First-principles data

rev-vdW-DF2 run on MgPb3O4 (P4mm), neutral O vacancy (2-fold site), 32-atom cell, from the pure elements finished: energy of formation = 4.76 eV
HSEsol run on monoclinic iridium cobalt silicide (IrCoSi₂) (P2₁, no. 4), (0 0 1) surface plane, thickness t = 13.9 Å (remark: doubtful: the step to a band edge, which was taken from another method's bands, may not hold here) finished: calculated band gap = 0.00 eV
DFT (PBEsol) run on cubic Laves phase CaNi₂ finished: cell length a = 7.071 angstrom [lab value: a = 7.239 Å (MgCu2 type, X-ray diffraction)]
DFT (PBEsol) run on NaBaSrO6Cl (F-43m) (remark: doubtful) finished: εs = 13.0
MACE-MPA-0 (machine-learned potential) run on Ti2NCl (P-3m1) (remark: doubtful: it relaxed to a cell whose proportions differ from the given one's by over 8%) finished: second-order elastic constant C44 = 34.22 GPa, ν_VRH = 0.262, longitudinal wave velocity of the polycrystalline aggregate = 6.356 km/s, S-wave velocity of the polycrystalline material = 3.611 km/s, Debye temperature from elastic wave velocities = 509.9 K
MACE-MPA-0 (machine-learned potential) run on orthorhombic NiSi₃P₄ (Fmm2, no. 42), Tl on the Si site (site 2 of 2), +0.75% (110) epitaxial strain, dopant fraction 1/12 finished: energy of substitution = 1.40 eV
r2SCAN+D3(BJ) run on cubic Lu-Au-Sn compound LuAuSn(1 1 0) surface (F-43m, no. 216), thickness t = 4.6 Å finished: valence band maximum below the vacuum level = 3.89 eV
DFT (PBEsol) run on orthorhombic Y₄O₄TeSe (Cmmm, no. 65) finished: formation energy from the elements = -3.11 eV/atom